First-principles data

According to r²SCAN, Ag2MgSr (space group Pna21) has a ρ of 5.49 g/cc, a decomposition energy ΔEd (compound minus competing phases) of 23 meV per atom, an atomization energy per atom of 2.54 eV/atom and an electronic density of states at the Fermi level N(EF) of 0.49 per eV per atom.
At the r²SCAN level, TiTa4W3 (space group Pmmm) shows a ρ of 16.20 g/cc, a decomposition energy ΔEd (compound minus competing phases) of 22 meV per atom, an atomization energy per atom of 7.61 eV/atom and an electronic density of states at the Fermi level N(EF) of 0.84 per eV per atom.
At the r2SCAN+rVV10 level, SnSrGeO5 (space group P-1) shows a ρ of 5.59 g/cc, a decomposition energy ΔEd (compound minus competing phases) of -24 meV per atom and an atomization energy per atom of 5.33 eV/atom.
At the r2SCAN+rVV10 level, SrTlCl3 (space group Pnma) shows a ρ of 4.24 g/cc, a decomposition energy ΔEd (compound minus competing phases) of 50 meV per atom and an atomization energy per atom of 3.83 eV/atom.
At the r2SCAN+rVV10 level, chalcopyrite MgSnAs2 (space group I-42d) shows a ρ of 4.44 g/cc, a decomposition energy ΔEd (compound minus competing phases) of -24 meV per atom and an atomization energy per atom of 3.25 eV/atom.
At the r2SCAN+rVV10 level, Bi2Mn2Ba2O (space group P63/mmc) shows a ρ of 6.85 g/cc, a decomposition energy ΔEd (compound minus competing phases) of -39 meV per atom and an atomization energy per atom of 4.03 eV/atom.
At the r²SCAN level, Bi3Ba4O11 (space group Amm2) shows a ρ of 6.80 g/cc, a decomposition energy ΔEd (compound minus competing phases) of 78 meV per atom, an atomization energy per atom of 4.50 eV/atom and an electronic density of states at the Fermi level N(EF) of 0.15 per eV per atom.
According to r2SCAN+rVV10, SrCaZn3 (space group Cmcm) has a ρ of 4.26 g/cc, a decomposition energy ΔEd (compound minus competing phases) of 36 meV per atom, an atomization energy per atom of 2.06 eV/atom and an electronic density of states at the Fermi level N(EF) of 0.70 per eV per atom.